Calculated properties

α-PbO2-type SnO<sub>2</sub> (-1.5% isotropic strain within the (100) plane) was studied in GGA-PBEsol, where its strong optical absorption onset E<sub>onset</sub> at 10 μm⁻¹ equals 3.495 eV, its reflectivity at 589 nm equals 15.49 %, its real part of the complex refractive index at 589 nm equals 2.285, its imaginary refractive index (589 nm) equals 0.151, its real part of the complex refractive index at 193 nm equals 2.203 and its imaginary refractive index (193 nm) equals 0.721. Experimentally, unstrained SnO2 (cassiterite, P42/mnm) has a refractive index of 1.9968 (at 589 nm, anisotropic crystal). YSiO (R-3m, No. 166) was studied in mBJ, where its strong optical absorption onset E<sub>onset</sub> at 10 μm⁻¹ equals 2.292 eV, its reflectivity at 589 nm equals 31.53 %, its real part of the complex refractive index at 589 nm equals 3.551, its imaginary refractive index (589 nm) equals 0.177, its real part of the complex refractive index at 193 nm equals 1.732 and its imaginary refractive index (193 nm) equals 1.511.